DFT results

LiNiO2 (C2/m, monoclinic) by WC -> mean Fermi velocity ⟨vF⟩ 1.451 10⁵ m/s, maximum atom-resolved spin moment 0.725 μ_B
InAs (C2/m, monoclinic) by DFT-PBEsol -> mean density of states in a window of roughly ±0.2 eV centred on EF 0.517 states/eV per atom, mean Fermi velocity ⟨vF⟩ 10.62 10⁵ m/s
Cr2SeTe (P4mm), +2.4% uniaxial strain along [100], other dimensions held by rev-vdW-DF2 -> mean density of states in a window of roughly ±0.2 eV centred on EF 0.794 states/eV per atom, mean Fermi velocity ⟨vF⟩ 2.183 10⁵ m/s, spin polarization near the Fermi level 42.84 %, maximum atom-resolved spin moment 0.536 μ_B, energy relative to the unstrained structure 3.880 meV per atom, uniaxial stress (+ tensile, − compressive) 2.380 GPa
GeSc2SeTe3, sheet, +0.5% biaxial strain in its plane by HSEsol (remark: doubtful) -> ionization potential 4.84 eV